{"formula": "PSG with a 1:8 P:Si atomic ratio (modeled as Si32P4O74)", "case": "one H2O molecule, at one cell's lowest site, centred 1.96 Å from the nearest atom of the undisturbed glass, closest contact H to O 1.63 Å, at rest", "xc": "r2SCAN+rVV10", "remark": "the glass is a bond-switching model", "rigid-host harmonic ω_max of the guest [cm⁻¹]": 3700, "2nd largest harmonic wavenumber of the guest species with the host immobilized [cm⁻¹]": 2980, "3rd highest guest harmonic frequency in the frozen-host approximation [cm⁻¹]": 1570, "4th highest harmonic vibrational wavenumber of the guest in the rigid glass [cm⁻¹]": 1050, "5th highest harmonic vibrational wavenumber of the guest in the rigid glass [cm⁻¹]": 770, "6th highest harmonic vibrational wavenumber of the guest in the rigid glass [cm⁻¹]": 540}
{"formula": "P at the Σ7 (321) symmetric tilt boundary with a [-111] tilt axis in bcc molybdenum", "case": "substituting for Mo, 5.38 solute atoms per nm²", "xc": "r2SCAN + Landauer transport", "remark": "this method missed its lab check on pure metals' clean boundaries; the solute changed the boundary's structure; may not be converged", "solute contribution to the specific grain boundary resistance [fΩ m²]": 0.321, "Sharvin-corrected specific resistance [fΩ m²]": 1.09, "mean electron reflectivity [%]": 56.4, "Landauer conductance per unit cross-sectional area [×10¹⁵ S/m²]": 0.5187}
{"formula": "α-cristobalite SiO2(101) with an F coverage of 4.9 nm⁻²", "case": "ligand transfer F* + Zn(CH3)2 → CH3* + ZnF(CH3), which hands CH3 to a top Si atom (originally bonded to 3 O and 1 F), 1.63 nm² cell", "xc": "r2SCAN+rVV10", "remark": "not checked against measurements", "initial-state adsorption energy E_ads (negative values indicate binding) [eV]": -0.37, "reaction energy at infinite separation of both reactants and products [eV]": 0.25, "reaction energy to the adsorbed products, referenced to the separated reactants, excluding desorption [eV]": -0.27, "product desorption energy [eV]": 0.53}
{"formula": "complex of one oxygen vacancy and one added hydrogen atom near the boundary between an amorphous Al2O3 film and bixbyite-phase In2O3(001)", "case": "4.7 Å into the bixbyite In2O3 from interface 1", "xc": "HISS", "remark": "one site in one model; shallow levels aren't counted; the passivant doesn't stay bonded at the defect; its depth differs with its charge", "stable charge state with the Fermi level at the valence band maximum of bixbyite In2O3 [e]": 3, "thermodynamically stable charge state q at E_F = E_c of bixbyite In2O3 [e]": 1}
{"formula": "SiBr3CH3 adsorbed on W(110)", "xc": "optB88-vdW//rev-vdW-DF2", "remark": "the same calculation in rev-vdW-DF2 missed its lab check on binding energies", "G_ads (harmonic), 10 Pa, 200 °C [eV]": 0.32, "G_ads (harmonic), 10 Pa, 300 °C [eV]": 0.57, "G_ads (harmonic), 10 Pa, 400 °C [eV]": 0.82}
{"formula": "wurtzite-phase Zn0.67Mg0.33O in which selenium occupies 2.08% of the anion positions", "case": "stress-free, one quasi-random Zn32Mg16O47Se cell", "xc": "r2SCAN+rVV10", "average effective coordination number of Se": 4.0, "average bond length of Se [angstrom]": 2.343}
{"formula": "a shorted capacitor of tetragonal (P4mm) KNbO3 (001) between Pt(001) electrodes", "case": "17 cation planes thick, ending in KO, fcc Pt strained to fit the film, abrupt single-domain model", "xc": "r2SCAN+rVV10", "remark": "not checked against measurements", "normal component of the zero-field polarisation for the structure at the film's mid-thickness [μC/cm²]": 27.4, "D at the film center [μC/cm²]": 26.2, "mid-film ε_⊥ (vs. bulk clamped to the film's in-plane lattice) [%]": -0.8, "bulk ⟨Δz⟩ (mean out-of-plane polar cation–anion offset) [angstrom]": 0.14}
{"formula": "gas-phase ion-pair formation e⁻ + TaCl5(NCMe) → TaCl5⁻ + MeCN⁺ + e⁻", "case": "NCMe: acetonitrile", "xc": "PBE0-D3(BJ)//ωB97X-D3(BJ)", "remark": "not checked against measurements", "thermodynamic threshold energy at 0 K [eV]": 10.14}
{"formula": "surface-bound CH3C(CH2)NCH on silicon-terminated CoSi2(111)", "xc": "rev-vdW-DF2", "d(C_ads–Si_surf), shortest [angstrom]": 1.91, "d(C_ads–Co_surf), shortest [angstrom]": 2.20, "length of the longest C-N bond within the adsorbed species [angstrom]": 1.35, "C–C bond length in the adsorbate [angstrom]": 1.50}
{"formula": "isolated Ru⁰–Lu⁰ atom pair", "case": "lowest electronic state found, relative to the separate atoms", "xc": "scalar-relativistic CCSD(T)", "remark": "not checked against measurements", "energy relative to the separated atoms at R = 0.5 Å [eV]": 3487.7, "energy relative to the separated atoms at R = 0.9 Å [eV]": 348.7, "energy relative to the separated atoms at R = 1 Å [eV]": 205.4, "energy relative to the separated atoms at R = 1.1 Å [eV]": 122.1, "energy relative to the separated atoms at R = 1.2 Å [eV]": 72.44, "energy relative to the separated atoms at R = 1.3 Å [eV]": 42.22}
{"formula": "amorphous In-Ga-O with In:Ga = 1:5", "case": "O atom (bonded to 3 Ga at 1.85 to 1.98 Å) (the lower in coupling of 2 such), defect-free, quenched sample 1", "xc": "LAK on r2SCAN geometries", "remark": "such values missed their lab check; a learned potential made the glass", "oxygen-17 quadrupolar coupling C_Q [MHz]": 4.71}
{"formula": "organosilicate glass (SiCOH) with CH2 as a quarter of its bridges (modelled as Si32C16O48H32)", "case": "reaction Si-O + NH3 → Si-NH2 + H-O of one molecule with one Si-O bond, at one 1.64 Å bond picked as typical, with the attacked Si bonded to 2 O and 2 C, and the leaving O to 2 Si at an angle of 131° to the bond", "xc": "transition-state theory on r2SCAN+rVV10", "remark": "not checked against measurements; the glass is a bond-switching model; rough, as the saddle's unstable mode wasn't resolved; no tunnelling or back reaction", "decadic logarithm of the kinetic prefactor in s⁻¹ with the zero-point vibrational term at 900 °C": 11.4}
{"formula": "amorphous-phase InGaZnO4", "case": "Ga atom (bonded to 5 O; to 4 O without the defect; 2.25 Å from the defect) at interstitial H (charge -1; as a hydroxyl; nearest metals Ga at 2.2 Å, Zn at 2.4 Å, Ga at 2.4 Å, In at 2.9 Å and Ga at 3.0 Å)", "xc": "LAK on r2SCAN geometries", "remark": "such values missed their lab check; a learned potential made the glass; metals trap two of the electrons, and in HSE06 such forms are almost never as stable as charge +1; includes a lasting rearrangement of the glass", "nuclear quadrupole coupling constant C_Q of ⁷¹Ga [MHz]": 17.2}
{"formula": "amorphous In-Zn oxide (In:Zn = 1:2)", "case": "H that isn't a hydroxyl's at an O vacancy holding one H (charge 0; with one electron trapped on metals)", "xc": "r2SCAN", "remark": "not checked against measurements; a learned potential made the glass; such forms are almost never the stable ones; most sites may ionize in a larger cell", "⟨a_iso(¹H)⟩ over 5 sites [MHz]": 15, "minimum isotropic ¹H hyperfine coupling constant over 5 sites [MHz]": 9, "¹H Fermi contact hyperfine coupling (highest of 5 sites) [MHz]": 31, "¹H isotropic hyperfine coupling (A_iso) scatter (1σ, N = 5 sites) [MHz]": 9.00}
{"formula": "CH3C(C)C(C)CH3 on Ru(0001)", "xc": "RPBE//rev-vdW-DF2", "remark": "the same calculation in rev-vdW-DF2 missed its lab check", "ΔE_f [CH4(g)/H2(g) reference] [eV]": 6.19}
{"formula": "the gas-phase ion-pair formation e⁻ + SbH2Br → SbH2⁺ + Br⁻ + e⁻", "xc": "PBE0-D3(BJ)//ωB97X-D3(BJ)", "remark": "not checked against measurements", "thermodynamic threshold energy at 0 K [eV]": 8.19}